Calculated properties

When ScNi5 (P6/mmm) is calculated with PBEsol+DMFT at 600 K with a fixed double counting, paramagnetic, the paramagnet's gap by DMFT is 0.0 eV, the mass enhancement by DMFT is 1.65, the electronic heat capacity coefficient γ by DMFT, per formula unit is 35.1 mJ/(mol K²), the largest instantaneous local moment along one axis by DMFT is 1.03 μB and the paramagnet's largest lasting local moment along one axis by DMFT is 0.17 μB.
We ran PBEsol on PbCu2TeS2 (Cmc21) and found that its formation energy is -0.19 eV per atom.
When Tm2Ni2Cd3 (Cmmm) is calculated with r2SCAN, the shear modulus is 26 GPa and the Young's modulus is 70 GPa.
When the (111) surface of Ba5Bi2O2 (C2/m) is calculated with r²SCAN+rVV10, the surface energy is 0.53 J/m².
We ran r2SCAN on the (001) surface of KSb2Se4 (P-1) and found that its surface energy is 0.17 J/m².
When strontium nickel niobate (P-3m1) is calculated with r2SCAN, the formation energy is -2.96 eV per atom.
When Zn2TeSe (P-4m2) is calculated with GW (G0W0@HSE06), the theoretical band gap is 2.44 eV. Measurements on ZnSe0.5Te0.5 (alloy, F-43m) find a band gap of 2.12 eV.
We ran the RPA on formation and cohesion (on r²SCAN's orbitals) on La2Pt (P4/mmm) and found that its formation energy by the RPA is -0.576 eV per atom.